Computed values

* Hg₄InGa₇O₁₆ [R-3m, #166]: r2SCAN+rVV10 density 8.30 g/cm³, cohesive energy 4.19 eV/atom
* Fm-3m PbSe(100) on P42/mnm CoF2(100): r2SCAN+rVV10 with HSE06 band edges valence offset (film less substrate) 3.08 eV, conduction offset (film less substrate) -1.58 eV
* Si(111)/Pd interface: r2SCAN with HSE06 band edges electron barrier 0.625 eV, hole barrier 0.494 eV [experimental value: Pd on Si: Schottky barrier for electrons = 0.77 eV (n-type Si), Schottky barrier for holes = 0.488 eV (p-type, I-V)]
* orthorhombic BaNb₂O₆(021) with a cubic AgBr(100) overlayer, lattice match 2: r2SCAN+rVV10 work of separation 0.515 J/m², shortest distance across 2.29 Å, interface dipole 0.278 eV